Computed values

According to GGA-PBE, K2InNiP2 (Cmce) has a magnetic moment of 0.0 μB per atom.

According to GGA-PBEsol, willemite-II Si₃N₄ (at a pressure of 2 GPa) has a theoretical VBM–CBM gap of 4.0 eV. In experiments on Si3N4 (amorphous) at ambient pressure, the band gap is 5.0 eV (298 K).

At the WC level, AgLiNb2O6 (R3) (remark: doubtful) shows a harmonic mean of the directional hole effective masses of 1.896 m_e.

According to GGA-PBE, WC-type MoN (P-6m2) (-3% biaxial strain in the (0001) plane) has an electronic density of states near the Fermi level (within about 0.2 eV) of 0.538 states/eV per atom, a mean Fermi speed of 6.597 10⁵ m/s, an energy relative to the unstrained structure of 39.06 meV/atom and a direction-averaged in-plane stress σip (positive for tension) of -21.44 GPa.

At the GGA-PBE level, MnS (I4̄m2, #119) (remark: doubtful) shows an electron band mass of 2.70 m_e.

According to GGA-PBE, HfTi₃O₈ (Immm, #71) (remark: doubtful) has an electron band mass of 1.06 m_e.

At the GGA-PBEsol level, a sheet of HfSSe shows a harmonic mean of the directional hole effective masses of 0.179 m_e.

According to MACE-MPA-0 (machine-learned potential), TaNbRu₅Pt (Pmm2, #25) (-2% (001) biaxial strain) has a V/N of 15 Å³/atom.